Task: estimate the transition-state theory on RPBE//r2SCAN+rVV10 result for the etch step (*O)3Si(NH2) + HCl(g) → (*O)3SiCl + NH3(g) (HCl replacing NH2) on α-cristobalite SiO2(101) at 4.9 NH2/nm² (1.63 nm² surface cell) (remark: r2SCAN+rVV10 missed its lab check on barriers; a higher saddle may lie on the way; a lower path may exist; a proton is already shared or passed in the adsorbed state; the saddle covers only a later part of the step; the surface is metastable, as it has a lower form).
Answer: log10 of the forward rate constant (s⁻¹) at 25 °C, starting from the adsorbed reactant -10.2 and log10 of the forward rate constant (s⁻¹) at 250 °C, starting from the adsorbed reactant -0.1

Q: What does transition-state theory on RPBE//r2SCAN+rVV10 give for the reaction Al-N-H* + TiCl4 → Al-N-TiCl3* + HCl (next cycle's ligand exchange; following N-H* + AlMe3 → N-AlMe2* + CH4 and then N-AlMe2* + NH3 → N-AlMe(NH2)* + CH4 and then N-AlMe(NH2)* + NH3 → N-Al(NH2)2* + CH4; the grafted Al is bonded to one N and two NH2 of the surface) on β-Si3N4(0001) surface with 6.0 NH2/nm² and 6.0 NH/nm² (1.50 nm² supercell) (remark: r2SCAN+rVV10 missed its lab check on barriers)?
A: The log_10 k(100 °C) for barrier crossing by the adsorbed reactant (k in s⁻¹) is -6.8, the log_10 k(200 °C) for barrier crossing by the adsorbed reactant (k in s⁻¹) is -2.6, the log_10 k(300 °C) for barrier crossing by the adsorbed reactant (k in s⁻¹) is 0.0 and the log_10 k(400 °C) for barrier crossing by the adsorbed reactant (k in s⁻¹) is 1.9.

Task: estimate the transition-state theory on rev-vdW-DF2//r2SCAN+rVV10 result for the etch step *OH + *OH → *O + H2O(g) (H2O forming from OH and a neighbouring OH; once the site has reacted with 2 HCl) on adsorbate-free α-Al2O3(1-102) (1.22 nm² surface cell) (remark: not checked against measurements; the initial surface may have a lower form; the products lie above the transition state).
Answer: log (base 10) of the elementary rate constant for barrier crossing, in 1/s, at a temperature of 25 °C -9.2, log (base 10) of the elementary rate constant for barrier crossing, in 1/s, at a temperature of 250 °C 0.6 and log (base 10) of the elementary rate constant for barrier crossing, in 1/s, at a temperature of 600 °C 5.8